Crystal; Case; Theory; σ_abs at the first O K-edge peak (r2SCAN+U) [Mb]
A-site-ordered perovskite Cr₄Cu₃O₁₂Y; element: O, hole: whole; r2SCAN+U, with a whole hole; 0.27